B1 Sb1, sheet by HSE06@PBE => calculated band gap 0.6 eV
Mo2 Se1 Te3, sheet, +1% uniaxial strain in its plane, at right angles to a shortest lattice vector by hybrid DFT (HSE06) => calculated band gap 1.7 eV